| Formula | Symmetry | Functional | Remark | Result |
|---|---|---|---|---|
| MoO4Ta | P2/c | r2SCAN+U | - | largest atomic moment 1.75 μB; magnetisation 0.00 T; lead of parallel spins over the best other order -66 meV per magnetic atom |
| C2MnO6Sr | R-3 | r2SCAN+U | without LO-TO splitting | highest zone-center phonon 1430 cm-1 |
| H5Mg4Pt3 | I4mm | r²SCAN | - | density 8.48 g/cm³; energy above competing phases 28 meV/atom; cohesive energy 3.52 eV/atom; states at Fermi level 0.15 per eV per atom |
| YAl3N4 | P63mc | DD-r2SCANH with spin-orbit coupling | - | computed band gap 4.8 eV |